* zinc-blende BAs, Ge replacing B (GeB), total magnetization (μB): 0 for q = +1, 1 for q = 0: r2SCAN + one-dimensional multiphonon theory with HSE06 coupling (remark: one charge would lose its carrier to a band; other routes probably dominate; such values missed their lab check badly, and real capture can be far faster) electron capture cross section by direct multiphonon emission at 300 K for the defect in charge state +1 1.6e-14 cm²
* rutile SnO2 (P42/mnm), Re on Sn's site, net spin 2 μB at charge +1 and 3 μB at charge 0: HSE06 + one-dimensional multiphonon theory (remark: from an extrapolated curve; such values missed their lab check badly, and real capture can be far faster) direct nonradiative multiphonon hole capture cross section at T = 300 K, initial charge state 0 4.3e-23 cm², direct nonradiative multiphonon hole capture cross section at T = 150 K, initial charge state 0 1.6e-23 cm², direct nonradiative multiphonon hole capture cross section at T = 450 K, initial charge state 0 2.2e-22 cm², direct multiphonon rate coefficient for hole capture at T = 300 K into the defect with initial charge q = 0 4.2e-16 cm³/s, Ea of the hole-capture cross-section σp(T) around 300 K (initial charge state q = 0) 0.08 eV